{"formula": "PdCd7Hg8O16", "sg": "C2/m, monoclinic", "xc": "HSE06 hybrid DFT", "atomic volume [Å³ per atom]": 16}